When barium zinc sulfide (BaZnS2) [R-3m] is calculated with DFT-PBEsol, the B0 is 29 GPa.
When In2Sn2IBr5 [Cm] is calculated with DFT-PBEsol, the B0 is 12 GPa.
When intermetallic Hf2CrPd [Fm-3m] is calculated with PET-OMat-S (machine-learned potential), the B0 is 152 GPa.
We ran DFT-PBEsol on TaIrCu4 [F-43m] and found that its B0 is 238 GPa.